Simulation summary

| compound | case | theory | remark | ¹⁷O quadrupole coupling constant (C_Q) [MHz] |
|---|---|---|---|---|
| In-Ga-Zn oxide (amorphous, 5:1:6 metal atomic ratio) | O atom (bonded to 3 In and 2 Zn; 2.49 Å from the defect) at interstitial H (charge +1; as a hydroxyl; nearest metals Zn at 2.2 Å, Zn at 2.5 Å, In at 2.6 Å, In at 2.7 Å and Ga at 2.9 Å) | LAK on r2SCAN geometries | such values missed their lab check; a learned potential made the glass | -1.49 |